Relaxed structures from a DFT study of interstitial O near the interface of orthorhombic Hf0.5Zr0.5O2(100) on amorphous SiO2

They can include metastable forms and reference structures, such as a clean host or a free molecule. Learned potentials proposed many of the starting structures, and made any amorphous part.

A periodic cell (Hf25O175Si37Zr25), relaxed in r2SCAN:
262
Lattice="11.3069 0 0 0.0483 11.343 0 0 0 25.8547" pbc="T T T"
O 2.898 6.033 0.04
O 11.144 10.296 0.049
O 6.695 1.107 0.159
O 9.284 1.856 0.21
O 4.949 7.694 0.233
O 0.379 6.815 0.26
O 7.278 8.887 0.327
O 2.407 10.933 0.312
O 4.885 4.146 0.364
Zr 2.401 1.847 0.941
Zr 9.12 4.129 0.902
Hf 1.124 5.022 0.948
Hf 3.543 9.33 1.023
Zr 11.287 8.617 1.182
Hf 5.897 2.805 1.333
Zr 4.626 5.868 1.255
Zr 6.819 10.747 1.283
Hf 10.437 0.629 1.431
Hf 8.236 7.396 1.393
O 4.241 1.617 1.762
O 10.923 3.706 1.793
O 6.587 6.205 1.826
O 1.866 8.46 1.841
O 8.775 10.771 1.761
O 0.916 1.097 2.449
O 7.672 3.339 2.393
O 2.017 3.404 2.444
O 5.313 10.094 2.398
O 9.908 7.939 2.549
O 3.129 5.588 2.566
O 8.893 5.615 2.563
O 4.154 7.919 2.646
O 6.462 1.049 2.746
O 11.02 10.249 2.682
O 0.676 6.156 2.902
O 5.263 4.071 2.974
O 7.491 8.651 2.994
O 2.994 10.751 2.989
O 9.767 1.659 3.088
Zr 4.576 0.524 3.613
Zr 0.248 2.871 3.601
Zr 7.052 5.134 3.624
Zr 2.416 7.35 3.6
Zr 9.254 9.707 3.721
Hf 5.645 8.602 3.95
Hf 7.934 1.836 4.01
Hf 3.414 4.099 3.983
Hf 10.294 6.317 4.005
Hf 1.244 10.903 3.968
O 3.491 2.014 4.442
O 5.809 6.54 4.448
O 10.326 4.26 4.501
O 1.239 8.811 4.473
O 8.085 11.122 4.516
O 0.497 1.3 5.019
O 7.285 3.576 5.038
O 5.06 10.355 5.019
O 2.757 5.827 5.077
O 9.57 8.104 5.053
O 1.671 3.575 5.222
O 8.461 5.846 5.207
O 6.176 1.315 5.335
O 3.936 8.098 5.253
O 10.711 10.398 5.268
O 9.16 2.034 5.747
O 4.672 4.264 5.699
O 0.193 6.538 5.697
O 6.954 8.826 5.672
O 2.48 11.102 5.693
Zr 2.303 1.823 6.278
Zr 9.1 4.1 6.292
Zr 4.574 6.357 6.268
Zr 0.072 8.647 6.265
Zr 6.849 10.908 6.286
Hf 10.361 0.651 6.605
Hf 1.36 5.149 6.644
Hf 8.118 7.442 6.585
Hf 3.651 9.696 6.604
Hf 5.847 2.9 6.654
O 6.426 6.243 7.096
O 1.925 8.577 7.116
O 4.133 1.754 7.178
O 10.946 3.994 7.154
O 8.677 10.85 7.166
O 0.823 1.145 7.589
O 9.891 7.97 7.636
O 7.618 3.45 7.711
O 3.138 5.677 7.674
O 5.401 10.251 7.654
O 8.776 5.707 7.84
O 11.035 10.235 7.825
O 1.99 3.411 7.937
O 4.278 7.998 7.86
O 6.526 1.177 7.984
O 0.748 6.283 8.333
O 7.511 8.579 8.323
O 9.763 1.771 8.419
O 5.231 3.974 8.417
O 3.061 10.834 8.367
Zr 6.939 5.237 8.913
Zr 2.505 7.451 8.876
Zr 9.215 9.759 8.887
Zr 4.745 0.657 8.964
Zr 0.174 2.906 8.954
Hf 1.216 10.846 9.14
Hf 10.208 6.442 9.178
Hf 5.7 8.724 9.289
Hf 7.93 1.948 9.354
Hf 3.419 4.057 9.353
O 1.207 8.788 9.643
O 5.694 6.628 9.68
O 10.302 4.377 9.816
O 3.53 1.988 9.99
O 8.284 11.297 9.972
O 0.639 1.234 10.105
O 9.603 8.177 10.232
O 2.727 5.846 10.255
O 5.16 10.482 10.254
O 7.299 3.722 10.412
O 8.41 5.998 10.411
O 10.713 10.407 10.365
O 6.188 1.474 10.647
O 1.603 3.568 10.64
O 3.89 8.226 10.55
O 7.023 8.968 10.944
O 11.313 6.57 11.012
O 9.167 2.23 11.148
O 4.657 4.315 11.055
O 2.261 10.851 11.13
Zr 0.136 8.692 11.444
Zr 2.184 1.568 11.524
Zr 9.041 4.303 11.507
Zr 4.455 6.424 11.455
Hf 9.994 0.435 11.675
Zr 6.738 10.979 11.696
Hf 8.238 7.579 11.843
Hf 1.233 5.297 11.862
Hf 5.901 3.059 12.121
O 6.388 6.402 12.16
O 1.826 8.241 12.296
Hf 3.348 9.521 12.326
O 10.876 4.019 12.512
O 0.277 1.505 12.607
O 8.466 11.137 12.603
O 3.005 5.84 12.848
O 9.899 8.199 12.881
O 3.469 1.012 12.988
O 8.781 5.826 13.026
O 10.976 10.352 12.953
O 5.162 10.399 13.098
O 6.074 1.284 13.168
O 7.448 3.825 13.23
O 4.617 7.769 13.195
O 1.905 3.293 13.298
Si 0.288 2.896 13.41
O 7.292 8.317 13.533
O 4.549 3.462 13.593
Si 6.11 7.265 13.577
Si 4.784 0.507 13.808
O 0.797 5.879 13.789
Si 10.337 9.294 14.021
Si 7.802 5.16 14.165
O 2.695 9.885 14.19
Si 2.273 6.158 14.341
Si 3.181 3.542 14.405
O 6.488 6.049 14.625
O 0.3 8.738 14.834
O 11.015 2.694 14.853
O 9.185 9.585 15.117
O 2.899 4.922 15.191
O 2.527 7.475 15.221
Si 1.866 8.963 15.212
O 4.729 0.621 15.439
O 2.924 2.397 15.517
O 8.644 4.917 15.523
O 0.347 0.282 15.936
Si 11.104 1.778 16.179
Si 4.126 1.801 16.413
O 9.431 7.301 16.453
O 5.218 3 16.617
Si 9.177 8.905 16.603
O 9.575 1.604 16.652
Si 9.403 5.708 16.736
O 1.757 9.595 16.727
O 10.839 4.998 16.992
Si 0.47 10.501 17.132
O 0.651 2.653 17.24
O 7.756 9.165 17.389
O 10.433 9.606 17.366
O 7.572 2.788 17.698
O 3.607 1.416 17.914
Si 6.114 3.4 17.905
Si 8.931 2.043 18.06
Si 11.208 3.827 18.071
O 6.177 4.992 18.208
O 8.705 5.433 18.157
O 0.524 0.07 18.484
O 9.94 3.085 18.78
O 8.732 0.699 18.915
Si 7.092 8.845 18.856
Si 7.397 5.71 19.032
O 7.343 7.297 19.148
O 5.511 2.64 19.192
O 0.822 4.399 19.236
O 5.497 9.004 19.217
Si 4.147 1.816 19.415
O 1.338 6.97 19.623
O 1.587 9.622 19.874
O 7.805 9.821 19.922
Si 0.577 10.849 19.996
O 4.481 0.45 20.181
Si 1.2 5.506 20.315
Si 8.445 11.244 20.264
O 3.258 2.696 20.469
O 7.514 5.071 20.508
O 10.492 10.084 20.451
Si 1.811 8.203 20.568
O 3.401 8.17 20.738
Si 4.915 8.682 20.718
O 2.63 5.164 20.954
O 0.895 0.618 21.087
O 7.479 0.852 21.152
O 5.072 4.469 21.213
O 9.722 11.031 21.273
O 5.713 7.466 21.423
Si 3.57 3.976 21.459
O 0.169 5.623 21.567
Si 6.579 4.619 21.748
Si 4.547 0.1 21.766
O 5.117 9.923 21.751
O 0.945 8.089 21.945
O 7.116 3.21 22.284
O 3.093 0.202 22.398
Si 6.995 1.629 22.455
Si 1.578 0.693 22.552
O 5.475 1.111 22.636
Si 0.434 6.74 22.729
O 6.566 5.666 22.987
Si 5.658 7.008 22.973
O 1.418 2.189 23.14
O 3.395 3.739 23.061
O 4.181 6.784 23.585
O 10.417 6.815 23.648
O 1.019 10.995 23.647
O 7.944 1.321 23.741
O 1.668 6.369 23.693
O 6.35 8.188 23.851
Si 2.528 2.886 24.137
Si 2.877 7.011 24.57
O 3.31 1.748 24.955
O 2.707 8.527 25.109
Si 7.893 1.901 25.235
Si 10.214 6.466 25.237
Si 1.069 11.136 25.241
Si 5.924 8.708 25.295
O 1.883 3.607 25.498
O 10.71 4.828 25.499
O 7.445 3.418 25.586
O 5.232 10.137 25.617
O 0.562 1.263 25.785
O 8.656 5.912 25.79
O 9.69 7.996 25.849

A periodic cell (Hf25O175Si37Zr25, charge +2), relaxed in r2SCAN:
262
Lattice="11.3069 0 0 0.0483 11.343 0 0 0 25.8547" pbc="T T T"
O 8.595 5.853 0.029
O 9.649 7.948 0.025
O 11.179 10.251 0.024
O 6.709 1.049 0.138
O 2.807 5.985 0.153
O 9.271 1.871 0.297
O 0.3 6.748 0.327
O 4.89 7.652 0.266
O 7.227 8.817 0.273
O 4.83 4.112 0.413
O 2.443 10.93 0.364
Zr 2.388 1.835 0.98
Zr 9.075 4.075 1.012
Hf 1.052 4.953 1.018
Zr 11.283 8.592 1.186
Hf 3.562 9.352 1.164
Zr 4.62 5.84 1.308
Zr 6.827 10.695 1.271
Hf 10.447 0.599 1.44
Hf 5.878 2.765 1.368
Hf 8.195 7.382 1.437
O 8.787 10.715 1.733
O 4.227 1.568 1.779
O 10.896 3.639 1.863
O 6.561 6.181 1.882
O 1.853 8.426 1.876
O 5.319 10.066 2.421
O 0.93 1.068 2.47
O 7.66 3.294 2.462
O 2.01 3.39 2.457
O 8.867 5.589 2.62
O 9.906 7.907 2.566
O 6.465 1.01 2.74
O 3.172 5.568 2.654
O 4.145 7.904 2.699
O 11.032 10.218 2.679
O 0.68 6.094 2.934
O 5.267 4.014 3.007
O 7.479 8.649 2.995
O 3.007 10.681 2.998
O 9.771 1.585 3.121
Zr 4.603 0.496 3.64
Zr 0.246 2.829 3.655
Zr 7.042 5.096 3.682
Zr 2.413 7.307 3.651
Zr 9.268 9.683 3.73
Hf 7.937 1.794 4.04
Hf 3.421 4.063 4.029
Hf 10.29 6.29 4.034
Hf 5.648 8.573 3.992
Hf 1.247 10.868 3.989
O 3.487 1.968 4.454
O 10.327 4.226 4.531
O 5.814 6.518 4.484
O 1.236 8.783 4.49
O 8.072 11.079 4.526
O 0.507 1.262 5.051
O 7.289 3.541 5.084
O 2.755 5.795 5.126
O 9.565 8.082 5.067
O 5.06 10.326 5.052
O 1.678 3.536 5.247
O 8.468 5.816 5.239
O 6.17 1.281 5.338
O 3.935 8.067 5.282
O 10.714 10.374 5.268
O 4.682 4.232 5.719
O 0.195 6.514 5.713
O 6.95 8.797 5.701
O 2.483 11.066 5.704
O 9.166 2 5.764
Zr 2.321 1.787 6.304
Zr 9.108 4.071 6.319
Zr 4.586 6.331 6.3
Zr 0.074 8.623 6.281
Zr 6.855 10.881 6.307
Hf 10.372 0.626 6.623
Hf 8.128 7.414 6.606
Hf 3.66 9.672 6.631
Hf 5.862 2.87 6.682
Hf 1.368 5.122 6.665
O 6.443 6.213 7.114
O 1.935 8.547 7.123
O 4.146 1.726 7.205
O 10.954 3.97 7.176
O 8.689 10.824 7.169
O 0.838 1.124 7.622
O 9.901 7.947 7.649
O 7.634 3.424 7.742
O 3.154 5.645 7.699
O 5.421 10.227 7.708
O 11.05 10.211 7.825
O 8.794 5.682 7.859
O 4.296 7.972 7.87
O 6.532 1.155 7.992
O 1.999 3.389 7.951
O 0.766 6.266 8.341
O 7.527 8.553 8.342
O 9.775 1.75 8.43
O 5.251 3.957 8.428
O 3.075 10.819 8.368
Zr 6.961 5.218 8.931
Zr 2.523 7.417 8.875
Zr 9.225 9.744 8.891
Zr 4.757 0.632 8.997
Zr 0.182 2.899 8.97
Hf 1.227 10.866 9.139
Hf 10.23 6.426 9.19
Hf 5.718 8.71 9.303
Hf 7.941 1.934 9.364
Hf 3.438 4.041 9.355
O 1.25 8.794 9.64
O 5.72 6.624 9.683
O 10.336 4.375 9.845
O 3.536 1.977 9.985
O 8.275 11.277 9.957
O 0.605 1.233 10.152
O 9.644 8.166 10.239
O 2.752 5.825 10.265
O 10.726 10.396 10.347
O 7.318 3.711 10.435
O 8.441 5.992 10.418
O 5.097 10.447 10.356
O 3.906 8.198 10.52
O 6.201 1.453 10.65
O 1.621 3.552 10.645
O 7.058 8.971 10.944
O 0.071 6.584 11.016
O 4.688 4.307 11.058
O 2.285 10.888 11.075
O 9.187 2.222 11.152
Zr 0.177 8.705 11.42
Zr 2.197 1.585 11.534
Zr 9.059 4.298 11.525
Zr 4.495 6.403 11.456
Hf 10.08 0.459 11.662
Zr 6.819 10.986 11.71
Hf 8.297 7.582 11.841
Hf 1.264 5.276 11.865
Hf 5.931 3.061 12.137
O 6.436 6.417 12.153
O 1.948 8.309 12.235
Hf 3.518 9.599 12.15
O 10.888 4.027 12.548
O 8.558 11.124 12.591
O 0.299 1.514 12.665
O 3.045 5.83 12.841
O 3.544 0.988 12.928
O 9.957 8.225 12.878
O 11.099 10.351 12.893
O 8.818 5.851 13.014
O 4.668 7.802 13.135
O 5.25 10.407 13.122
O 6.154 1.293 13.174
O 7.47 3.86 13.248
O 1.91 3.318 13.288
Si 0.296 2.91 13.462
O 7.338 8.353 13.521
O 4.548 3.432 13.587
Si 6.147 7.3 13.556
Si 4.85 0.525 13.798
O 0.842 5.933 13.78
Si 10.454 9.327 13.984
O 2.753 9.887 14.014
Si 7.836 5.206 14.165
Si 2.331 6.16 14.331
Si 3.181 3.533 14.405
O 6.518 6.098 14.619
O 0.424 8.751 14.776
O 11.044 2.741 14.919
Si 1.995 8.973 15.102
O 9.362 9.705 15.101
O 2.912 4.915 15.192
O 2.653 7.492 15.159
O 4.759 0.677 15.417
O 2.849 2.355 15.467
O 8.703 5.029 15.509
O 0.424 0.369 16.005
Si 11.057 1.81 16.245
O 9.687 7.392 16.32
Si 4.093 1.843 16.364
O 5.044 3.17 16.492
Si 9.458 8.978 16.559
O 1.995 9.67 16.576
O 9.505 1.596 16.651
Si 9.417 5.851 16.721
O 10.762 5.053 17.121
Si 0.748 10.547 17.119
O 7.483 3.177 17.288
O 10.701 9.659 17.348
O 0.513 2.663 17.384
O 8.061 9.198 17.364
Si 6.005 3.649 17.703
O 3.66 1.435 17.872
Si 8.648 2.241 17.863
O 6.026 5.236 18.056
O 8.551 5.865 18.076
Si 11.044 3.847 18.172
O 5.655 9.657 18.486
O 1.094 11.284 18.519
O 7.945 1.054 18.701
O 9.663 3.176 18.731
Si 7.225 9.06 18.731
Si 7.2 5.972 18.924
O 5.522 2.844 19.019
O 4.605 8.979 19.137
O 6.967 7.553 19.191
Si 4.237 1.914 19.328
O 0.652 4.355 19.37
O 10.073 0.141 19.818
O 1.16 6.957 19.805
Si 8.483 0.154 19.928
O 7.899 10 19.855
Si 0.335 11.016 19.922
O 4.721 0.605 20.121
O 0.363 9.428 20.112
O 3.262 2.701 20.381
O 7.369 5.253 20.355
Si 1.119 5.454 20.419
Si 1.271 8.281 20.733
Si 4.414 8.796 20.812
O 2.609 5.156 20.934
O 2.811 8.771 20.891
O 0.974 0.445 21.148
O 5.048 4.388 21.21
O 8.079 0.849 21.305
Si 3.534 3.944 21.422
O 5.064 7.456 21.417
Si 6.566 4.669 21.629
Si 4.706 0.233 21.694
O 0.133 5.447 21.708
O 5.078 9.99 21.661
O 7.272 3.298 22.093
O 0.632 7.986 22.184
O 3.281 0.464 22.369
Si 7.282 1.716 22.378
O 5.785 1.112 22.507
Si 1.697 0.651 22.559
O 6.478 5.771 22.826
Si 0.281 6.565 22.869
Si 5.421 6.991 22.935
O 3.323 3.703 23.023
O 1.379 2.115 23.179
O 4.051 6.632 23.704
O 10.235 6.609 23.723
O 1.26 10.905 23.672
O 8.088 1.508 23.769
O 1.539 6.254 23.825
O 6.108 8.206 23.778
Si 2.48 2.872 24.13
Si 2.757 6.922 24.657
O 3.328 1.785 24.978
O 2.594 8.442 25.204
Si 7.898 1.916 25.287
Si 10.123 6.381 25.319
Si 5.834 8.664 25.286
Si 1.127 11.089 25.256
O 1.831 3.586 25.496
O 10.65 4.754 25.596
O 7.391 3.404 25.691
O 5.168 10.095 25.664
O 0.578 1.214 25.786

A periodic cell (Hf25O175Si37Zr25, charge +2), relaxed in r2SCAN:
262
Lattice="11.3069 0 0 0.0483 11.343 0 0 0 25.8547" pbc="T T T"
O 8.599 5.878 0.01
O 9.649 7.974 0.021
O 11.174 10.271 0.02
O 6.708 1.062 0.137
O 2.804 5.995 0.192
O 9.27 1.88 0.284
O 0.29 6.764 0.34
O 4.884 7.67 0.28
O 7.223 8.829 0.275
O 4.826 4.12 0.415
O 2.441 10.938 0.351
Zr 2.387 1.854 0.969
Zr 9.071 4.092 0.993
Hf 1.037 4.964 1.014
Zr 11.288 8.615 1.183
Hf 3.565 9.367 1.171
Zr 4.629 5.847 1.316
Zr 6.829 10.708 1.267
Hf 10.444 0.615 1.438
Hf 5.882 2.775 1.365
Hf 8.201 7.396 1.434
O 8.788 10.726 1.731
O 4.227 1.574 1.762
O 10.888 3.648 1.853
O 6.571 6.188 1.876
O 1.855 8.438 1.877
O 2.01 3.412 2.448
O 5.326 10.076 2.421
O 0.936 1.083 2.467
O 7.669 3.304 2.453
O 8.876 5.601 2.608
O 9.914 7.919 2.561
O 6.466 1.024 2.737
O 3.202 5.582 2.68
O 4.144 7.922 2.704
O 11.035 10.233 2.676
O 0.692 6.097 2.938
O 5.277 4.015 3.008
O 7.485 8.653 2.995
O 3.01 10.69 2.989
O 9.776 1.596 3.121
Zr 4.608 0.505 3.634
Zr 0.252 2.841 3.648
Zr 7.051 5.103 3.677
Zr 2.419 7.312 3.655
Zr 9.273 9.692 3.729
Hf 7.941 1.804 4.036
Hf 3.428 4.07 4.034
Hf 10.296 6.298 4.029
Hf 5.655 8.58 3.991
Hf 1.25 10.881 3.985
O 3.487 1.973 4.447
O 10.33 4.233 4.526
O 5.821 6.523 4.48
O 1.243 8.794 4.486
O 8.074 11.087 4.52
O 0.51 1.272 5.046
O 5.062 10.335 5.046
O 7.295 3.549 5.08
O 2.758 5.803 5.136
O 9.571 8.089 5.063
O 1.683 3.542 5.245
O 8.474 5.822 5.233
O 6.173 1.289 5.333
O 3.944 8.072 5.282
O 10.719 10.382 5.261
O 4.687 4.237 5.719
O 0.199 6.519 5.71
O 6.955 8.803 5.699
O 2.487 11.072 5.7
O 9.168 2.005 5.761
Zr 2.325 1.792 6.301
Zr 9.113 4.077 6.316
Zr 4.591 6.337 6.3
Zr 0.081 8.628 6.277
Zr 6.859 10.888 6.304
Hf 10.376 0.632 6.618
Hf 8.132 7.418 6.602
Hf 3.664 9.677 6.627
Hf 5.867 2.875 6.681
Hf 1.374 5.128 6.667
O 6.448 6.215 7.112
O 1.944 8.546 7.116
O 4.15 1.73 7.199
O 10.959 3.974 7.174
O 8.694 10.826 7.163
O 0.843 1.127 7.617
O 9.907 7.948 7.643
O 7.639 3.426 7.737
O 3.163 5.646 7.703
O 5.425 10.229 7.7
O 11.058 10.213 7.814
O 8.798 5.684 7.856
O 4.303 7.976 7.869
O 6.538 1.156 7.987
O 2.004 3.392 7.952
O 0.774 6.268 8.339
O 7.531 8.554 8.339
O 9.782 1.751 8.426
O 5.255 3.954 8.43
O 3.082 10.823 8.365
Zr 6.963 5.22 8.931
Zr 2.536 7.415 8.876
Zr 9.232 9.742 8.882
Zr 4.764 0.634 8.994
Zr 0.189 2.898 8.968
Hf 1.233 10.865 9.132
Hf 10.235 6.421 9.184
Hf 5.722 8.711 9.304
Hf 7.946 1.936 9.358
Hf 3.443 4.04 9.361
O 1.26 8.792 9.622
O 5.72 6.622 9.683
O 10.342 4.371 9.845
O 3.541 1.974 9.993
O 8.288 11.278 9.955
O 0.614 1.23 10.147
O 9.65 8.16 10.227
O 2.755 5.825 10.27
O 10.732 10.391 10.329
O 5.121 10.451 10.34
O 7.323 3.71 10.428
O 8.447 5.988 10.415
O 3.915 8.204 10.529
O 6.209 1.453 10.645
O 1.626 3.549 10.652
O 7.068 8.966 10.945
O 0.076 6.572 11.01
O 9.191 2.219 11.145
O 4.692 4.307 11.062
O 2.28 10.873 11.077
Zr 0.197 8.695 11.395
Zr 2.197 1.575 11.538
Zr 9.063 4.292 11.522
Zr 4.494 6.406 11.462
Hf 10.078 0.453 11.642
Zr 6.823 10.98 11.705
Hf 8.305 7.575 11.835
Hf 1.264 5.268 11.873
Hf 5.928 3.05 12.13
O 6.439 6.419 12.149
O 1.944 8.294 12.243
Hf 3.497 9.593 12.186
O 10.886 4.015 12.564
O 8.569 11.11 12.585
O 0.292 1.505 12.657
O 3.048 5.82 12.849
O 3.542 0.946 12.927
O 9.981 8.213 12.855
O 11.124 10.348 12.864
O 8.818 5.843 13.012
O 5.263 10.386 13.116
O 6.153 1.278 13.167
O 7.467 3.848 13.232
O 4.669 7.79 13.151
O 1.91 3.292 13.3
Si 0.294 2.89 13.472
O 7.351 8.341 13.524
O 4.54 3.399 13.583
Si 6.154 7.292 13.558
Si 4.856 0.501 13.795
O 0.846 5.913 13.791
Si 10.481 9.325 13.942
O 2.777 9.875 14.068
Si 7.833 5.189 14.155
Si 2.335 6.14 14.343
Si 3.181 3.504 14.416
O 6.522 6.084 14.615
O 0.429 8.762 14.777
O 11.06 2.698 14.935
Si 2 8.958 15.136
O 9.371 9.667 15.058
O 2.917 4.89 15.197
O 2.642 7.469 15.182
O 4.766 0.645 15.414
O 2.854 2.325 15.482
O 8.696 4.978 15.494
O 0.41 0.316 16.023
O 9.838 7.28 16.24
Si 11.052 1.763 16.259
Si 4.104 1.804 16.37
Si 9.537 8.851 16.447
O 5.05 3.133 16.485
O 1.957 9.623 16.631
O 9.496 1.546 16.651
Si 9.436 5.777 16.704
O 10.744 4.938 17.12
O 8.068 8.614 17.21
Si 0.701 10.504 17.153
O 7.495 3.152 17.271
O 10.646 9.602 17.342
O 0.507 2.587 17.421
O 6.98 9.506 17.426
Si 6.016 3.621 17.688
O 3.7 1.375 17.883
Si 8.624 2.18 17.859
O 6.039 5.209 18.013
O 8.56 5.867 18.048
Si 11.022 3.764 18.204
O 0.961 11.234 18.571
O 7.869 1 18.658
O 9.644 3.083 18.758
Si 7.205 5.938 18.9
O 5.539 2.827 19.013
Si 6.65 9.036 19.04
O 6.915 7.479 19.238
Si 4.255 1.9 19.337
O 0.603 4.32 19.399
O 5.098 9.246 19.408
O 1.105 6.949 19.768
O 9.895 0.002 19.85
Si 8.306 0.106 19.928
O 7.633 9.994 19.891
Si 0.179 10.965 19.969
O 4.746 0.635 20.202
O 0.249 9.384 20.192
O 3.243 2.73 20.315
O 7.373 5.168 20.311
Si 1.084 5.455 20.405
O 2.791 8.861 20.627
Si 1.283 8.278 20.683
Si 4.385 8.915 20.835
O 2.586 5.176 20.896
O 0.78 0.468 21.173
O 5.018 4.399 21.199
O 7.915 0.867 21.276
Si 3.5 3.954 21.381
O 4.958 7.539 21.458
Si 6.54 4.675 21.604
O 0.128 5.459 21.715
Si 4.598 0.307 21.787
O 4.817 10.054 21.905
O 7.214 3.315 22.141
O 0.834 7.948 22.2
O 3.139 0.683 22.305
Si 7.197 1.73 22.405
Si 1.557 0.728 22.547
O 5.693 1.161 22.615
O 6.466 5.825 22.755
Si 0.339 6.564 22.877
Si 5.391 7.022 22.928
O 3.247 3.693 22.974
O 1.227 2.176 23.203
O 4.06 6.607 23.744
O 10.283 6.679 23.716
O 1.232 10.943 23.665
O 8.069 1.501 23.757
O 6.103 8.211 23.787
O 1.547 6.185 23.873
Si 2.401 2.892 24.1
Si 2.759 6.903 24.677
O 3.26 1.799 24.938
O 2.577 8.429 25.208
Si 7.896 1.924 25.275
Si 10.128 6.411 25.303
Si 5.828 8.676 25.289
Si 1.122 11.111 25.252
O 1.811 3.611 25.491
O 10.646 4.776 25.577
O 7.391 3.414 25.679
O 5.164 10.108 25.668
O 0.573 1.232 25.796
